[PBEsol ΔSCF on r²SCAN+rVV10 geometries] hydroxylated (-111) surface of monoclinic HfO2 with 2.3 terminal and 2.3 bridging OH groups per nm², surface Hf atom (bonded to 6 O, and to N of the adsorbate; 1.8 Å below the adsorbate-free surface's top heavy atom) beside intact adsorbed MeNH2, at a coverage of 0.76/nm² (remark: its lab check passed, but had no case like this; less sure for a transition metal in a compound): ΔBE(Hf 4f7/2) vs. the substrate peak = 0.08 eV